Calculated properties

Formula	Space group	Theory	Reflectance (450 nm) [%]	Reflectance (550 nm) [%]	Reflectance (633 nm) [%]	Reflectance (650 nm) [%]
ordered W0.5Mo0.5	P4/nmm	r2SCAN meta-GGA	55	56	59	59
Rh5Nb4Ti	P4/mmm	r2SCAN meta-GGA	58	61	62	62
Fe4MnTa	F-43m	r2SCAN meta-GGA	55	62	61	60
Ir2NiTe4	Fd-3m	r2SCAN meta-GGA	46	47	43	44
TaPdAl2	P4/mmm	r2SCAN meta-GGA	53	52	53	53
ScCo2Ge	Fm-3m	r2SCAN meta-GGA	45	48	47	45
Ni3MoCa2P4	P-4m2	r2SCAN meta-GGA	45	48	54	54
Pd3Ti	P63/mmc	r2SCAN meta-GGA	63	61	63	64
Y5MgGa4	P4/mmm	r2SCAN meta-GGA	62	61	62	61
In2Mg7Ba3	P2/m	r2SCAN meta-GGA	54	60	59	59
PtNiY2	Pmn21	r2SCAN meta-GGA	54	56	55	55
AuRhLaSi2	I-4m2	r2SCAN meta-GGA	39	44	48	49
CaMg4In5	P4/mmm	r2SCAN meta-GGA	71	74	74	75
CrAlO4	Cmmm	r2SCAN+U	19	12	32	34
CuLaSb2	P4/nmm	r2SCAN+rVV10	48	48	45	45
CoMn	R-3m	r2SCAN meta-GGA	55	56	60	60
Pd5BiSb	P4/mmm	r2SCAN meta-GGA	49	56	61	62
ZnAuSrGe2	I-4m2	r2SCAN meta-GGA	54	46	44	44
Y3Ca2S6	C2/m	r2SCAN meta-GGA	16	12	10	9
pentanickel tetraphosphide	P63mc	r2SCAN meta-GGA	45	51	54	54
Cu2Ir7La3	R-3m	r2SCAN meta-GGA	56	62	65	66
Rh2Y5Te	I4/mcm	r2SCAN meta-GGA	44	46	49	49
BiLa4Sb2As	P2/m	r2SCAN+rVV10	38	35	34	35
Sn2Mg2Y	P4/mmm	r2SCAN meta-GGA	53	59	58	59